Computed values

## ScNbCu (P4/nmm)
r²SCAN results
shear modulus of elasticity: 41.8 GPa
tensile modulus: 110 GPa
lateral contraction ratio ν: 0.32
ρ_calc: 6.39 g cm⁻³
K: 103 GPa
universal anisotropy index A^U: 0.78

## alpha-FeSO4 (Cmcm)
r2SCAN+U results
shear modulus of elasticity: 41.0 GPa
tensile modulus: 104 GPa
lateral contraction ratio ν: 0.26
ρ_calc: 3.61 g cm⁻³
K: 67.5 GPa
universal anisotropy index A^U: 0.64
measured: density = 3.65 g/cm³ (α, CrVO4 type, powder, X-ray density)

## tetragonal AgPd₉Hf₂ (No. 123)
r²SCAN results
shear modulus of elasticity: 66.8 GPa
tensile modulus: 178 GPa
lateral contraction ratio ν: 0.33
ρ_calc: 12.5 g cm⁻³
K: 175 GPa
universal anisotropy index A^U: 0.88

## Ba2Ca2Cu3HgO8 (P4/mmm)
r²SCAN results
shear modulus of elasticity: 39.1 GPa
tensile modulus: 103 GPa
lateral contraction ratio ν: 0.32
ρ_calc: 6.11 g cm⁻³
K: 91.7 GPa
universal anisotropy index A^U: 3.6
measured: Ba2Ca2Cu3HgO8 (Hg-1223, P4/mmm): bulk modulus = 92.6 GPa (optimally doped)

## hexagonal GaInNb₄C₂ (No. 187)
r²SCAN results
shear modulus of elasticity: 108 GPa
tensile modulus: 268 GPa
lateral contraction ratio ν: 0.25
ρ_calc: 7.95 g cm⁻³
K: 178 GPa
universal anisotropy index A^U: 0.18

## tetragonal In₃Fe₂Y₁₂ (No. 139)
r²SCAN results
shear modulus of elasticity: 32.2 GPa
tensile modulus: 79.5 GPa
lateral contraction ratio ν: 0.23
ρ_calc: 5.27 g cm⁻³
K: 49.9 GPa
universal anisotropy index A^U: 0.20

## YCu4Au (F-43m)
r²SCAN results
shear modulus of elasticity: 43.9 GPa
tensile modulus: 118 GPa
lateral contraction ratio ν: 0.35
ρ_calc: 10.2 g cm⁻³
K: 131 GPa
universal anisotropy index A^U: 0.01

## tetragonal Ga₃Ba₂Ge₅ (No. 115)
r²SCAN results
shear modulus of elasticity: 26.4 GPa
tensile modulus: 68.1 GPa
lateral contraction ratio ν: 0.29
ρ_calc: 6.07 g cm⁻³
K: 54.4 GPa
universal anisotropy index A^U: 0.65

## orthorhombic LiTaO₃ (lithium metatantalate) (No. 62)
r²SCAN results
shear modulus of elasticity: 77.1 GPa
tensile modulus: 179 GPa
lateral contraction ratio ν: 0.16
ρ_calc: 7.73 g cm⁻³
K: 54.3 GPa
universal anisotropy index A^U: 4.2
measured: LiTaO3 (3m, R3c): density = 7.45 g/cm³ (single crystal); LiTaO3 (R3c): Young's modulus = 200 GPa (approximate value); LiTaO3 (trigonal, R3c): shear modulus = 92.02 GPa (298 K, Hill average of single-crystal elastic constants), Poisson's ratio = 0.207 (298 K, Hill average of single-crystal elastic constants), bulk modulus = 126.36 GPa (298 K, Hill average of measured adiabatic single-crystal elastic constants)

## cubic Au₄AgLa (No. 216)
r²SCAN results
shear modulus of elasticity: 20.8 GPa
tensile modulus: 59.0 GPa
lateral contraction ratio ν: 0.41
ρ_calc: 14 g cm⁻³
K: 115 GPa
universal anisotropy index A^U: 0.03

## tetragonal AlIn₂Ti₃ (No. 123)
r²SCAN results
shear modulus of elasticity: 69.2 GPa
tensile modulus: 171 GPa
lateral contraction ratio ν: 0.24
ρ_calc: 6.12 g cm⁻³
K: 108 GPa
universal anisotropy index A^U: 0.35

## CrFe4Pd (F-43m)
r²SCAN results
shear modulus of elasticity: 89.4 GPa
tensile modulus: 223 GPa
lateral contraction ratio ν: 0.25
ρ_calc: 8.13 g cm⁻³
K: 146 GPa
universal anisotropy index A^U: 0.38